Simulation summary

Formula & Space group & System & Method & Result \\
\hline
triclinic MoO₂Te & P-1, #2 & at T = 300 K & r2SCAN+U & median mean free path (MFP) of heat-conducting phonons 15 nm; median velocity of the phonons responsible for heat conduction 2.6 km/s; median lifetime of heat-carrying phonons 6.0 ps \\
orthorhombic Na₃VOS₃ & Cmc2₁, #36 & - & DFT (r2SCAN) & average on-site force constant of Na 37 N/m; average on-site force constant of V 523 N/m; average on-site force constant of O 257 N/m; average on-site force constant of S 120 N/m \\